When the (110) orthorhombic Ni2GeSi surface (Pmm2, no. 25) (9.0 Å thick film) is calculated with GGA-PBEsol, the surface energy is 0.98 J/m2.
We ran PBE+D3 on the (100) tetragonal MgHg2Te3 surface (I-4m2, no. 119) (6.9 Å thick film) (remark: doubtful: it includes the strain energy of another functional's geometry) and found that its surface energy is 0.38 J/m2.
We ran PET-MAD-S 1.6 (machine-learned potential) on the (11-20) surface of GaAlNP (R3m) (5.2 Å film) and found that its surface energy is 0.80 J/m2.
We ran vdW-DF-C09 on the (11-20) rhombohedral CoNiSi4 surface (R-3m, no. 166) (5.7 Å thick film) (remark: doubtful: it includes the strain energy of another functional's geometry) and found that its surface energy is 2.03 J/m2.
When the (111) bcc wolfram surface (10.1 Å thick film) is calculated with RPBE (remark: doubtful: it includes the strain energy of another functional's geometry), the surface energy is 3.48 J/m2. As measured, W (Im-3m) has a mean surface energy of 2.9 J/m² (crystal-vapour).
When the (110) surface of PtNi3 (C2/m) (8.8 Å film) is calculated with r²SCAN (remark: doubtful: it includes the strain energy of another functional's geometry), the surface energy is 2.25 J/m2.
We ran GGA-PBE on the (0001) surface of hcp Pb (P63/mmc) (11.7 Å film) and found that its surface energy is 0.24 J/m2. Experimentally, Pb (fcc, Fm-3m) has a mean surface energy of 0.61 J/m² (value for 0 K).
When the (100) tetragonal CaSc2CO2 surface (I4/mmm, no. 139) (3.9 Å thick film) is calculated with SevenNet-0 (machine-learned potential), the surface energy is 0.72 J/m2.
We ran GGA-PBEsol on the (010) orthorhombic Al3As2Sb surface (Imm2, no. 44) (12.4 Å thick film) and found that its surface energy is 0.80 J/m2.
We ran PET-OMAD-S (machine-learned potential) on the (001) surface of HfMoSi (Pnma) (4.1 Å film) and found that its surface energy is 2.58 J/m2.
When the (010) α-divanadium pentoxide surface (17.3 Å thick film) is calculated with PET-OMat-S+D3(BJ) (machine-learned potential), the surface energy is 0.85 J/m2.
We ran r²SCAN on the (100) orthorhombic HfTi3 surface (Imm2, no. 44) (9.0 Å thick film) and found that its surface energy is 1.96 J/m2.
When the (110) tetragonal CeAlSi surface (I41md, no. 109) (4.4 Å thick film) is calculated with GGA-PBEsol, the surface energy is 1.32 J/m2.
When the (11-20) surface of Pb2PF (R-3m) (6.2 Å film) is calculated with PET-MAD-S 1.6 (machine-learned potential), the surface energy is 0.62 J/m2.
We ran r²SCAN on the (100) surface of AuTlSe2 (I-4m2) (3.7 Å film) (remark: doubtful: the cells may differ in a second way, such as a distortion that only some of them made, so their differences needn't come from the stated change) and found that its surface energy is 0.22 J/m2.
We ran r²SCAN on the (010) orthorhombic MgZnO2 surface (Pmc21, no. 26) (11.2 Å thick film) (remark: doubtful: it includes the strain energy of another functional's geometry) and found that its surface energy is 1.42 J/m2.
When the (11-20) rhombohedral InGaNAs surface (R3m, no. 160) (5.6 Å thick film) is calculated with PET-OMat-S (machine-learned potential) (remark: doubtful: the cell's symmetry or starting geometry may have kept it from a lower structure), the surface energy is 0.18 J/m2.
When the (10-10) surface of wurtzite AlP (P63mc) (10.1 Å film) is calculated with GGA-PBE, the surface energy is 0.79 J/m2.
We ran GGA-PBE on the (11-20) trigonal Au2Ag surface (P-3m1, no. 164) (7.2 Å thick film) (remark: doubtful: it includes the strain energy of another functional's geometry) and found that its surface energy is 0.86 J/m2.
When the (100) surface of NiSi (Pmmn) (8.9 Å film) is calculated with SevenNet-0 (machine-learned potential) (remark: doubtful), the surface energy is 1.21 J/m2.
We ran GGA-PBE on the (010) orthorhombic HfTi3N2 surface (Amm2, no. 38) (7.0 Å thick film) (remark: doubtful: it includes the strain energy of another functional's geometry) and found that its surface energy is 2.25 J/m2.
When the (110) B1 zinc monoxide surface (7.7 Å thick film) is calculated with GGA-PBEsol (remark: doubtful: it includes the strain energy of another functional's geometry), the surface energy is 1.66 J/m2.
When the (110) tetragonal Pb3SeTe2 surface (I4/mmm, no. 139) (9.5 Å thick film) is calculated with MACE-MPA-0 (machine-learned potential), the surface energy is 0.18 J/m2.
When the (010) surface of WRuP2 (Pmn21) (17.4 Å film) is calculated with PET-MAD-S 1.6 (machine-learned potential), the surface energy is 2.41 J/m2.